First-principles data

| Compound | Space group | Method | Result |
|---|---|---|---|
| niobium nickel silicide Nb4NiSi | P4/mcc, No. 124 | r²SCAN | ratio of the second-largest to the largest principal plasma energy 0.66; flat-surface solar absorptance 39 %; luminous transmittance in daylight (10 nm film) 15.3 %; localised surface plasmon Q factor (−ε1/ε2) for 555 nm light 0.08; reflectivity at 555 nm 60 %; reflectance difference between polarizations at 555 nm 7 points |
| Y6C2N(20-1) surface | C2/m, No. 12 | r2SCAN+rVV10 | E_vac − EF 3.85 eV |
| BaCaCd4 intermetallic | P6/mmm, No. 191 | r²SCAN | ΔEf -0.38 eV per atom |
| NbSe2Br2 | P-1, No. 2 | r2SCAN+rVV10 | bulk modulus 27 GPa |